DFT results

formula; case; method; remark; ⁶⁷Zn C_Q [MHz]
gallium zinc oxide (amorphous, 2 Ga per 1 Zn); "Zn atom (bonded to 4 O; 3.29 Å from the defect) at interstitial H (charge -1; as a hydroxyl; nearest metals Zn at 2.2 Å, Zn at 2.5 Å, Ga at 2.5 Å, Ga at 2.7 Å and Ga at 2.7 Å)"; HSE06 on r2SCAN geometries; "such values missed their lab check; a learned potential made the glass; the structure isn't a minimum in HSE06; metals trap two of the electrons; includes a lasting rearrangement of the glass"; 20.7
gallium zinc oxide (amorphous, 1 Ga per 5 Zn); Zn atom (bonded to 4 O at 1.90 to 2.01 Å), defect-free, quenched sample 4; HSE06 on r2SCAN geometries; "such values missed their lab check; a learned potential made the glass; the sign means little, as η is near 1"; -12.0